Computed values

## monoclinic zirconium oxide in P21/c, vacant zirconium site (Va_{Zr}), net spin moment: 0 μB for charge 0, 1 μB for charge -1
HISS results
remark: a lower electronic state was found; one vibration describes it poorly; from an extrapolated curve; such barriers missed their lab check, and real ones can be far lower
classical electron capture barrier at charge 0 from the configuration coordinate diagram: 0.13 eV
electron capture barrier from Marcus theory (initial charge state 0): 0.00 eV

## amorphous InGaZnO4 with a low mass density of 4.75 g cm⁻³, O vacancy (charge +1; the missing O was bonded to 3 In; nearest metals In at 1.8 Å, In at 2.0 Å, In at 2.2 Å, Zn at 3.2 Å and Zn at 3.4 Å)
DFT (r2SCAN) results
remark: not checked against measurements; a learned potential made the glass; this form is never the stable one in HSE06
overall ESR hyperfine broadening from In, Ga and H nuclei (standard deviation σ): 246.9 mT
second-moment width √M2 of the full In, Ga and H ESR hyperfine envelope omitting the nucleus with the largest share of M2: 56.0 mT
spin delocalization (participation ratio, fraction of the ~170-atom cell): 0.053

## cubic Ni3Ga in Pm-3m, superlattice intrinsic stacking fault on (111), R = 1/3[-1-12]
LDA on r2SCAN geometries results
remark: the same calculation in r2SCAN missed its lab check
fault energy per unit area: -39.6 mJ/m²

## tetragonal TiAl (titanium monoaluminide) in P4/mmm, fluorine at an interstitial site (F_{i}), ground-state configuration, F adjacent to 1 Al and 4 Ti
DFT (r2SCAN) results
remark: run without spin, though r2SCAN would give the crystal moments; rough, from a coarse k-mesh
Ω_rel: 9.2 Å³

## vapor-phase Ti(SH)4 splitting into neutral Ti(SH)3 and SH fragments
PBE0-D3(BJ)//ωB97X-D3(BJ) results
remark: not checked against measurements
D_0: 3.02 eV

## gaseous MoCl5(OMe2), name: pentachloro(dimethyl ether)molybdenum
ωB97X-D3(BJ) results
shortest Mo–Cl bond length (central atom to ligand): 2.217 Å
longest Mo–Cl distance from the central atom to a ligand: 2.300 Å
R_Mo–O: 2.271 Å
smallest Cl–Mo–Cl bond angle: 89 deg
max. bond angle Cl-Mo-Cl: 178 deg
smallest Cl–Mo–O bond angle: 80 deg

## the aqueous cleavage of the Si-N bond of Si(CH2SiH3)(OH)2-NHSiH3 (a cluster model of SiCN) by HF with H3O⁺, 3 further explicit waters, etchant at 1 mol/L, its parts already together, associative path
r2SCAN-D4/SMD//B3LYP-D4 results
remark: this method missed its lab check; ωB97M-V's Si-N barriers are far below those from measured etch rates
Gibbs free energy barrier at 25 °C (largest rise from the reactants or any preceding minimum): 25.2 kJ mol⁻¹
log10 of the pseudo-first-order Eyring rate constant per bond in s⁻¹ at 25 °C and 1 mol/L preassociated etchant: 8.4

## the gas-phase reaction NbF4(NH2) → NbF4 + NH2
PBE0-D3(BJ) results
remark: not checked against measurements
BDE at 298 K: 336.5 kJ mol⁻¹
molar reaction entropy Δ_rS_m at 298 K and 1 bar: 168 J/(mol K)